First-principles data

Task: estimate the r2SCAN result for an O atom (bonded to 2 Ga and 1 Zn; 2.52 Å from the defect) at an O vacancy with one H 2.4 Å away (charge -1; as H on metal; the missing O was bonded to 3 Ga; the metals nearest to the vacant site are Ga at 1.5 Å, Ga at 1.7 Å, Ga at 2.1 Å, Ga at 3.1 Å and Zn at 3.4 Å) in non-crystalline Ga-Zn oxide of metal composition Ga:Zn = 5:1 (remark: not checked against measurements; a learned potential made the glass; metals trap two of the electrons; without the cell's charged background, about 0.2 eV higher per unit of positive charge; with the core hole its sign may differ).
Answer: initial-state ΔBE(O 1s) vs. the O mean in the defect-free film 0.00 eV and O 1s BE shift (initial state only, same atom, defective minus pristine) -0.26 eV

Q: What does r2SCAN give for an O atom (bonded to 1 In and 3 Zn; 2.95 Å from the defect) at interstitial H (charge +1; as a hydroxyl; nearest metals Zn at 2.4 Å, In at 2.6 Å, In at 2.7 Å, In at 2.7 Å and Zn at 3.0 Å) in non-crystalline In-Zn oxide of metal composition In:Zn = 2:1 (remark: not checked against measurements; a learned potential made the glass; includes a lasting rearrangement of the glass; without the cell's charged background, about 0.2 eV higher per unit of positive charge; with the core hole its sign may differ)?
A: The initial-state ΔBE(O 1s) vs. the O mean in the defect-free film is 0.03 eV and the O 1s BE shift (initial state only, same atom, defective minus pristine) is 0.02 eV.

Task: estimate the r2SCAN result for an O atom (bonded to 1 In and 2 Ga; 1.72 Å from the defect) at interstitial H (charge +1; as a hydroxyl; nearest metals Ga at 2.3 Å, Zn at 2.3 Å, Ga at 2.4 Å, Ga at 2.5 Å and In at 2.8 Å) in In-Ga-Zn oxide (amorphous, 1:4:1 metal atomic ratio) (remark: not checked against measurements; a learned potential made the glass; without the cell's charged background, about 0.2 eV higher per unit of positive charge; with the core hole its sign may differ).
Answer: initial-state ΔBE(O 1s) vs. the O mean in the defect-free film 0.23 eV and O 1s BE shift (initial state only, same atom, defective minus pristine) 0.43 eV

Q: What does r2SCAN give for an O atom (bonded to 3 In and 1 Ga; 2.70 Å from the defect) at an O vacancy with one H 3.5 Å away (charge -1; as H on metal; the missing O was bonded to 1 Ga and 3 Zn; the metals nearest to the vacant site are Zn at 1.5 Å, Ga at 1.7 Å, Zn at 2.0 Å, In at 3.3 Å and Ga at 3.5 Å) in In-Ga-Zn oxide (amorphous, 3:2:1 metal atomic ratio) (remark: not checked against measurements; a learned potential made the glass; metals trap two of the electrons, and in HSE06 such forms are almost never as stable as charge +1; without the cell's charged background, about 0.2 eV higher per unit of positive charge; with the core hole its sign may differ)?
A: The initial-state ΔBE(O 1s) vs. the O mean in the defect-free film is 0.02 eV and the O 1s BE shift (initial state only, same atom, defective minus pristine) is -0.27 eV.

Q: What does r2SCAN give for an O atom (bonded to 4 Zn; to 5 Zn without the defect; 2.90 Å from the defect) at an O vacancy with one H 2.4 Å away (charge -1; as H on metal; the missing O was bonded to 1 Ga and 3 Zn; the metals nearest to the vacant site are Zn at 1.6 Å, Ga at 1.8 Å, Zn at 2.0 Å, Zn at 2.5 Å and Zn at 3.5 Å) in non-crystalline Ga-Zn oxide of metal composition Ga:Zn = 1:2 (remark: not checked against measurements; a learned potential made the glass; metals trap two of the electrons, and in HSE06 such forms are almost never as stable as charge +1; without the cell's charged background, about 0.2 eV higher per unit of positive charge; with the core hole its sign may differ)?
A: The initial-state ΔBE(O 1s) vs. the O mean in the defect-free film is 0.18 eV and the O 1s BE shift (initial state only, same atom, defective minus pristine) is -0.07 eV.

Q: What does r2SCAN give for an O atom (bonded to 2 In and 1 Ga; 3.77 Å from the defect) at interstitial H (charge +1; as a hydroxyl; nearest metals Ga at 2.4 Å, Ga at 2.5 Å, In at 2.5 Å, Ga at 2.6 Å and In at 2.8 Å) in amorphous In-Ga oxide (In:Ga = 1:2) (remark: not checked against measurements; a learned potential made the glass; without the cell's charged background, about 0.2 eV higher per unit of positive charge; with the core hole its sign may differ)?
A: The initial-state ΔBE(O 1s) vs. the O mean in the defect-free film is -0.18 eV and the O 1s BE shift (initial state only, same atom, defective minus pristine) is 0.10 eV.

Task: estimate the r2SCAN result for an O atom (bonded to 1 In, 1 Ga and 1 Zn; 3.44 Å from the defect) at an O vacancy holding one H (charge -1; as H on metal; the missing O was bonded to 3 In; nearest metals In at 1.7 Å, In at 1.8 Å, In at 2.2 Å, Zn at 3.1 Å and In at 3.2 Å) in a-InGaZnO4 (remark: not checked against measurements; a learned potential made the glass; it may ionize in a larger cell; metals trap two of the electrons, and in HSE06 such forms are almost never as stable as charge +1; without the cell's charged background, about 0.2 eV higher per unit of positive charge; with the core hole its sign may differ).
Answer: initial-state ΔBE(O 1s) vs. the O mean in the defect-free film -0.44 eV and O 1s BE shift (initial state only, same atom, defective minus pristine) 0.04 eV

Task: estimate the r2SCAN result for an O atom (bonded to 1 Ga and 3 Zn; 3.09 Å from the defect) at an O vacancy (charge 0; the missing O was bonded to 1 In and 2 Ga; nearest metals In at 1.3 Å, Ga at 1.8 Å, Ga at 2.4 Å, In at 3.3 Å and Zn at 3.5 Å) in In-Ga-Zn oxide (amorphous, 2:3:1 metal atomic ratio) (remark: not checked against measurements; a learned potential made the glass; with the core hole its sign may differ).
Answer: initial-state ΔBE(O 1s) vs. the O mean in the defect-free film 0.30 eV and O 1s BE shift (initial state only, same atom, defective minus pristine) -0.06 eV

Task: estimate the r2SCAN result for an O atom (bonded to 2 Ga and 1 Zn; to 3 Ga and 1 Zn without the defect; 2.82 Å from the defect) at an O vacancy (charge 0; the missing O was bonded to 1 In and 2 Ga; nearest metals Ga at 1.5 Å, Ga at 1.6 Å, In at 2.3 Å, Zn at 2.9 Å and Zn at 2.9 Å) in In-Ga-Zn oxide (amorphous, 1:2:1 metal atomic ratio) (remark: not checked against measurements; a learned potential made the glass; with the core hole its sign may differ).
Answer: initial-state ΔBE(O 1s) vs. the O mean in the defect-free film 0.00 eV and O 1s BE shift (initial state only, same atom, defective minus pristine) -0.25 eV

Q: What does r2SCAN give for an O atom (bonded to 3 Ga; 2.87 Å from the defect) at an O vacancy (charge 0; the missing O was bonded to 3 Ga; nearest metals Ga at 1.4 Å, Ga at 1.8 Å, Ga at 2.2 Å, Ga at 3.4 Å and Ga at 3.4 Å) in amorphous In-Ga oxide (In:Ga = 1:5) (remark: not checked against measurements; a learned potential made the glass; with the core hole its sign may differ)?
A: The initial-state ΔBE(O 1s) vs. the O mean in the defect-free film is 0.10 eV and the O 1s BE shift (initial state only, same atom, defective minus pristine) is 0.06 eV.

Task: estimate the r2SCAN result for an O atom (bonded to 2 In and 1 Ga; to 3 In and 1 Ga without the defect; 2.83 Å from the defect) at an O vacancy holding one H (charge +1; as H on metal; the missing O was bonded to 1 In and 2 Ga; nearest metals In at 1.6 Å, Ga at 1.9 Å, Ga at 3.2 Å, In at 3.2 Å and Ga at 3.3 Å) in non-crystalline In-Ga oxide of metal composition In:Ga = 2:1 (remark: not checked against measurements; a learned potential made the glass; includes a lasting rearrangement of the glass; without the cell's charged background, about 0.2 eV higher per unit of positive charge; with the core hole its sign may differ).
Answer: initial-state ΔBE(O 1s) vs. the O mean in the defect-free film -0.14 eV and O 1s BE shift (initial state only, same atom, defective minus pristine) -0.04 eV

Q: What does r2SCAN give for an O atom (bonded to 2 In and 2 Ga; 2.89 Å from the defect) at an O vacancy with one H 2.1 Å away (charge -1; as H on metal; the missing O was bonded to 3 Ga; the metals nearest to the vacant site are Ga at 1.7 Å, In at 1.7 Å, Ga at 2.7 Å, Ga at 3.3 Å and Ga at 3.4 Å) in non-crystalline In-Ga oxide of metal composition In:Ga = 1:1 (remark: not checked against measurements; a learned potential made the glass; metals trap two of the electrons, and in HSE06 such forms are almost never as stable as charge +1; includes a lasting rearrangement of the glass; without the cell's charged background, about 0.2 eV higher per unit of positive charge; with the core hole its sign may differ)?
A: The initial-state ΔBE(O 1s) vs. the O mean in the defect-free film is 0.15 eV and the O 1s BE shift (initial state only, same atom, defective minus pristine) is -0.04 eV.

Q: What does r2SCAN give for an O atom (bonded to 2 Ga and 1 Zn; 2.79 Å from the defect) at an O vacancy (charge +2; the missing O was bonded to 2 Ga and 1 Zn; nearest metals Ga at 1.9 Å, Zn at 2.6 Å, Ga at 2.6 Å, Ga at 3.3 Å and Zn at 3.4 Å) in In-Ga-Zn oxide (amorphous, 1:3:2 metal atomic ratio) (remark: not checked against measurements; a learned potential made the glass; without the cell's charged background, about 0.2 eV higher per unit of positive charge; with the core hole its sign may differ)?
A: The initial-state ΔBE(O 1s) vs. the O mean in the defect-free film is -0.20 eV and the O 1s BE shift (initial state only, same atom, defective minus pristine) is -0.17 eV.

Q: What does r2SCAN give for an O atom (bonded to 1 Ga and 2 Zn; 2.83 Å from the defect) at an O vacancy holding one H (charge -1; as H on metal; the missing O was bonded to 4 Zn; nearest metals Zn at 1.9 Å, Zn at 2.0 Å, Zn at 2.1 Å, Zn at 2.2 Å and Zn at 3.4 Å) in amorphous Ga-Zn oxide (Ga:Zn = 1:5) (remark: not checked against measurements; a learned potential made the glass; it may ionize in a larger cell; metals trap two of the electrons, and in HSE06 such forms are almost never as stable as charge +1; without the cell's charged background, about 0.2 eV higher per unit of positive charge; with the core hole its sign may differ)?
A: The initial-state ΔBE(O 1s) vs. the O mean in the defect-free film is -0.48 eV and the O 1s BE shift (initial state only, same atom, defective minus pristine) is -0.20 eV.

Task: estimate the r2SCAN result for an O atom (neighbours Zn at 1.85 Å (which has 4 O), Zn at 1.91 Å (4 O), Zn at 1.94 Å (4 O); 3.01 Å from the defect) at an O vacancy holding one H (charge -1; as H on metal; the missing O was bonded to 2 In, 1 Ga and 1 Zn; nearest metals In at 2.0 Å, In at 2.2 Å, Zn at 2.5 Å, Ga at 3.0 Å and Zn at 3.1 Å) in In-Ga-Zn oxide (amorphous, 2:1:3 metal atomic ratio) (remark: not checked against measurements; a learned potential made the glass; metals trap two of the electrons, and in HSE06 such forms are almost never as stable as charge +1; without the cell's charged background, about 0.2 eV higher per unit of positive charge; with the core hole its sign may differ).
Answer: initial-state ΔBE(O 1s) vs. the O mean in the defect-free film -0.59 eV and O 1s BE shift (initial state only, same atom, defective minus pristine) -0.46 eV

Task: estimate the r2SCAN result for an O atom (bonded to 1 Ga and 2 Zn; 3.27 Å from the defect) at an O vacancy with one H 4.0 Å away (charge -1; as H on metal; the missing O was bonded to 2 Ga and 2 Zn; the metals nearest to the vacant site are Ga at 1.3 Å, Zn at 1.8 Å, Zn at 2.1 Å, Zn at 3.2 Å and Zn at 3.4 Å) in non-crystalline Ga-Zn oxide of metal composition Ga:Zn = 1:1 (remark: not checked against measurements; a learned potential made the glass; metals trap two of the electrons; without the cell's charged background, about 0.2 eV higher per unit of positive charge; with the core hole its sign may differ).
Answer: initial-state ΔBE(O 1s) vs. the O mean in the defect-free film -0.94 eV and O 1s BE shift (initial state only, same atom, defective minus pristine) -0.52 eV